According to BEEF-vdW, KMnSe2 (I-4m2) has a formation enthalpy of -0.76 eV atom⁻¹. According to N12, Rh2PtGa (P4/mmm) has a formation enthalpy of -0.41 eV atom⁻¹. According to DFT-r2SCAN, B3N2As (P3m1) has a formation enthalpy of -0.18 eV atom⁻¹. According to DFT-HSE06, YGaSi2 (P4/mmm) has a formation enthalpy of -0.30 eV atom⁻¹. According to DFT-PBEsol, SrAs2Se4 (P1) has a formation enthalpy of -0.59 eV atom⁻¹. According to PET-OMat-S (machine-learned potential), Cd3TiRh4 (P4/mmm) has a formation enthalpy of -0.31 eV atom⁻¹. At the rev-vdW-DF2 level, BaLa2Pt (R3m) (remark: doubtful: it includes the strain energy of another functional's geometry) shows a formation enthalpy of -0.53 eV atom⁻¹. According to DFT-HSE06, Mg2AgAlSe4 (I-42m) has a formation enthalpy of -1.10 eV atom⁻¹. According to optB88-vdW, Na3Li3TePo2 (Imm2) has a formation enthalpy of -0.90 eV atom⁻¹. According to DFT-r2SCAN, SrHfSi2O7 (Cmcm) has a formation enthalpy of -3.29 eV atom⁻¹. At the DFT (LDA) level, magnesium tungsten oxide (I41/a) shows a formation enthalpy of -2.65 eV atom⁻¹. In the lab, MgWO4 (monoclinic, P2/c) shows a formation enthalpy of -1535 kJ/mol (298 K). At the DFT-PBEsol level, Lu2GaAl2N5 (I-4m2) shows a formation enthalpy of -1.20 eV atom⁻¹.